With vdW-DF2, we obtain for a 2D slab of AlFeP2S6 (remark: doubtful: the cell and its end members may not have kept one structure) a mixing energy relative to isostructural FePS3 and AlPS3 sheets of -23.34 meV/atom.